Calculated properties

Compound, Symmetry, Case, Theory, Result
Bi2 Ge1 Sb2 Te7, "P-3m1, No. 164", "uniaxially strained by +3% along [11-20], zero transverse strain", rev-vdW-DF2, mean distance to the nearest neighbour 3.060 Å; shortest distance from Te to its first shell of neighbours 3.014 Å; longest distance from Te to its first shell of neighbours 3.286 Å
Ni1 Pt2 Ru1, "P4/mmm, No. 123", "uniaxially strained by -3.6% along [110], zero transverse strain", DFT (PBEsol), mean distance to the nearest neighbour 2.573 Å; shortest distance from Pt to its first shell of neighbours 2.573 Å; longest distance from Pt to its first shell of neighbours 2.669 Å
In4 N3 Sb1, "Pmm2, No. 25", fixed In4N3As cell, r2SCAN meta-GGA, mean distance to the nearest neighbour 2.230 Å; mean distance from the Sb site to its 4 nearest neighbours 2.706 Å
ThGeSe, I4/mmm, on the lattice of ThGeTe, DFT (PBEsol), mean distance to the nearest neighbour 3.057 Å; mean distance from the Se site to its 9 nearest neighbours 3.413 Å
FeNi2, I4/mmm, on the lattice of PtNi2, DFT (PBEsol), mean distance to the nearest neighbour 2.537 Å; mean distance from the Fe site to its 12 nearest neighbours 2.574 Å
Hf3 N8 Nb5, "Fmm2, No. 42", "+3% (001) biaxial strain, out-of-plane dimension fixed", DFT (PBEsol), mean distance to the nearest neighbour 2.228 Å; shortest distance from N to its first shell of neighbours 2.211 Å; longest distance from N to its first shell of neighbours 2.293 Å
Al2 Br1 N1, "P-6m2, No. 187", fixed Ga2NBr cell, r²SCAN+rVV10, mean distance to the nearest neighbour 2.265 Å; mean distance from the Al site to its 3 nearest neighbours 2.265 Å
Ti3AuC, Pm-3m, on the lattice of Ti3TlC, DFT (PBEsol), mean distance to the nearest neighbour 2.278 Å; mean distance from the Au site to its 12 nearest neighbours 2.975 Å